hexagonal Cu₂PrPt₃ [P6/mmm] was studied in RPBE (remark: +1.25 eV on another face), where its adsorption energy of O less that of CO by RPBE equals 1.618 eV.
orthorhombic Mg₂Rh₃Zn [Cmmm] was studied in RPBE (remark: +1.85 eV and +2.05 eV on other faces), where its adsorption energy of O less that of CO by RPBE equals 2.104 eV.
Within RPBE, tetragonal Ge₈Pd₂₁ [I4₁/a] (remark: +2.23 eV and +2.44 eV on other faces) is found to have an adsorption energy of O less that of CO by RPBE of 2.45 eV.
Within RPBE, hexagonal Cu₃Si [P6₃/mmc] (remark: +0.89 eV on another face) is found to have an adsorption energy of O less that of CO by RPBE of 0.56 eV.